According to MACE-MPA-0 (machine-learned potential), AlB3PSb3 in R3m has a heat of formation of 0.31 eV/atom.
According to MS0, CaSn2Te3 in P-3m1 has a hole eff. mass (directional harmonic avg.) of 0.121 m0.
At the SCAN level, B2CdO6Sr2 in C2/m (remark: doubtful) shows a hole eff. mass (directional harmonic avg.) of 1.641 m0.
At the DFT (PBEsol) level, CNNbTa in P-3m1 shows a B0 of 316 GPa.